As measured, unstrained SeZn (cubic, F-43m) has a band gap of 2.8 eV. r2SCAN predicts that SeZn (P63mc, No. 186) (-2.4% [11-20] uniaxial strain) has a calculated Eg^dir of 1.800 eV.

PET-OMAD-S (machine-learned potential) predicts that Pb4S3Se3Sn2 (Cm, No. 8) has a B0 of 46 GPa.

GAM gives AlCo5IrMo (Amm2, No. 38) ((100) plane strained biaxially by -1%) (remark: doubtful: the average over energy may be far from the value at the Fermi level itself, and can even change the other way) a near-Fermi-level density of states (DOS, window half-width ≈ 0.2 eV) of 1.368 states/eV per atom.

PBEsol gives Si5S6 (C2/m) (-1.6% uniaxial strain along [100]) a near-Fermi-level density of states (DOS, window half-width ≈ 0.4 eV) of 0.281 states/eV per atom, an energy difference ΔE with respect to the unstrained lattice of 1.500 meV/atom and a tension-positive uniaxial stress of -1.659 GPa.